Computed values

| Compound | System | Method | Remark | Total energy difference with respect to the wurtzite phase [meV per formula unit] |
|---|---|---|---|---|
| Li-Zr co-doped h-BN-like GaN (8.33% Li, 16.7% Zr of cation sites), constrained to be planar | fully relaxed, single Ga₃₆Zr₈Li₄N₄₈ SQS | DFT (LDA) | not checked against measurements | 246.8 |